Computed values

| Compound | Space group | Case | Functional | Lattice thermal conductivity (kL) [W/m·K] | Lattice thermal conductivity κ_pure of isotopically pure material [W/m·K] | Polycrystalline lattice thermal conductivity (100 nm grain size) [W/m·K] | Lattice component of thermal diffusivity [mm²/s] | Isochoric heat capacity per unit volume [MJ/(m³ K)] | Heat-capacity-weighted anharmonic linewidth-to-frequency ratio in percent |
|---|---|---|---|---|---|---|---|---|---|
| Li3Ga(BO3)2 | P-1 | at 600 K | r2SCAN | 2.7 | 2.8 | 2.4 | 0.76 | 3.63 | 5.9 |